DFT results

Formula & Functional & Remark & Log10 of an upper bound on the reaction probability per collision (100 °C, high-pressure limit) & Log10 of an upper bound on the reaction probability per collision (200 °C, high-pressure limit) & Log10 of an upper bound on the reaction probability per collision (300 °C, high-pressure limit) & Log10 of an upper bound on the reaction probability per collision (400 °C, high-pressure limit) \\
\hline
gas-phase ligand exchange TiH2CpCl + SiH4 → TiH3Cp + SiH3Cl & collision-limit rate theory on ωB97M-V//ωB97X-D3(BJ) & not checked against measurements; no saddle was found, and the real rate may be far lower; one step's saddle wasn't found in DFT & -16.4 & -12.7 & -10.3 & -8.5 \\